YLuO3 (P3m1, #156), biaxially strained by +1.5% in the (0001) plane | CHGNet 0.3.0 (machine-learned potential) | volume 13 Å³ per atom
CaGa2 (P63/mmc, #194) | revTPSS | density of states within about 0.2 eV of the Fermi level 0.131 states/eV per atom
cubic SrZrO3 (Pm-3m) | LDA | calculated band gap 3.2 eV
LaMnCo (Imma, #74), biaxially strained by -3% in the (001) plane | PET-OMat-S (machine-learned potential) | volume 17 Å³ per atom
ZrSiC2 (R3m, #160), +4.5% equibiaxial strain in (0001), other strain components zero | GLLB-SC | calculated smallest direct gap 2.362 eV
cubic perovskite YAlO3 (Pm-3m, #221), at p = 2 GPa | WC | enthalpy relative to the R-3c structure 103.4 meV/atom
CsNbO3 (Amm2, #38) | PBEsol (remark: doubtful: it relaxed to a cell whose proportions differ from the given one's by over 8%) | energy of formation -2.4 eV per atom
NaYSeTe (R3m, #160), cell parameters taken from NaBiSeTe | HSE06@PBE | calculated band gap 2.3 eV
MgI2, free-standing 2D crystal, uniaxial strain of -1.6% in the sheet plane, transverse to the shortest primitive vector | vdW-DF-cx | lowest optical phonon at the zone centre (negative if imaginary) 61.85 cm⁻¹
Ti2Si3C5 (P3m1, #156), uniaxially strained by +0.5% along [0001] | PBEsol | volume 11 Å³ per atom
Be4TiV (F-43m, #216) | PBEsol | net moment 0.4 μB per atom
AuCuSn2 (P-6m2) | PBE | density of states within about 0.2 eV of the Fermi level 0.337 states/eV per atom
InAuAl2P4 (Pmm2, #25), -2.4% strain along the [010] axis, no transverse cell relaxation | MACE-MPA-0 (machine-learned potential) | energy relative to the unstrained cell 4.557 meV/atom | uniaxial stress, positive in tension -2.767 GPa
Ta3Nb3C4N2 (Pm, #6), uniaxially strained by +3% along [001] | PBE | volume 12 Å³ per atom
As2Sb2Se3Te3 (Cm) | PBE+D3(BJ) | density 6.297 g/cm³ | mean distance to the nearest neighbour 2.667 Å | lattice constant a 14.19 Å | lattice constant b 3.985 Å | lattice constant c 9.509 Å | β of the conventional cell 96.31 °
AuIn (P4/mmm, #123), uniaxially strained by +3% along [001] | revPBE+D3(BJ) | density of states within about 0.2 eV of the Fermi level 0.288 states/eV per atom | energy relative to the unstrained cell 6.449 meV/atom | uniaxial stress, positive in tension 2.733 GPa
K2CuBiBr6 (Fm-3m, #225), at p = 4 GPa | PBE | mean electron mass 0.27 electron masses
InGaAlN3 (Cm, #8) | PET-OMat-S (machine-learned potential) | volume 13 Å³ per atom
Mg3ZnS4 (C2/m, #12), biaxially strained by +2.4% in the (010) plane | LDA | calculated band gap 1.3 eV
Ba3HfPb2O9 (P4/mmm, #123) | WC | density of states within about 0.4 eV of the Fermi level 0.317 states/eV per atom
Ga3NP2 (P3m1, #156) | PET-MAD-S 1.6 (machine-learned potential) | shear modulus (Hill average) 58.15 GPa | Young's modulus (Hill average) 146.3 GPa | elastic constant C11 177.9 GPa | elastic constant C12 63.97 GPa | elastic constant C13 49.73 GPa | elastic constant C33 226.6 GPa
TaNbP2 (Cm, #8) | rev-vdW-DF2 | density of states within about 0.4 eV of the Fermi level 0.234 states/eV per atom
TaSnSe4 (P2/m, #10), uniaxially strained by +4.5% along [001] | PBE+D3(BJ) | lattice constant a 5.796 Å | lattice constant b 3.602 Å | lattice constant c 7.078 Å | density 6.921 g/cm³ | mean distance to the nearest neighbour 2.631 Å | shortest distance from Se to its first shell of neighbours 2.601 Å
InAl5N6 (P3m1, #156), at p = 10 GPa | HSE06@PBE | calculated smallest direct gap 2.738 eV